Simulation summary

Q: What does ωB97M-V/SMD//B3LYP-D4 give for the intermediate in the aqueous cleavage of the Ge-Cl bond of Ge(OH)3-Cl by H2O2 (keeping its O-O bond) (3 further explicit waters, etchant at 1 mol/L, associative path; at this point: adduct)?
A: The Ge–Cl(leaving group) Wiberg bond index is 0.56, the IAO-derived charge of the germanium center is 1.61 e and the IAO-derived partial atomic charge on the Cl being displaced is -0.54 e.

Q: What does ωB97M-V/SMD//B3LYP-D4 give for the first intermediate in the aqueous cleavage of the Ge-Cl bond of Ge(OH)3-Cl by H3PO4 (3 further explicit waters, etchant at 1 mol/L, associative path; at this point: adduct)?
A: The Ge–Cl(leaving group) Wiberg bond index is 0.59, the IAO-derived charge of the germanium center is 1.62 e and the IAO-derived partial atomic charge on the Cl being displaced is -0.52 e.